crystal, space group, system, functional, remark, result
Ti3Ru, #225, at 10 GPa, AM05, -, N(E) within ~0.2 eV of E_F 1.642 states/eV per atom; average Fermi velocity 3.335 10⁵ m/s; highest spin magnetic moment among all atomic sites 0.000 μ_B
AuCuBr6, #148, -, DFT-LDA, -, volume 24 A^3/atom
NaLiZnTe2, #119, -, DFT (PBEsol), doubtful, m_h* (harmonic average over directions) 0.507 m₀
FePd5, #155, -, EAM (force field), -, lowest optical phonon frequency at Γ (imaginary shown as negative) 86.19 cm⁻¹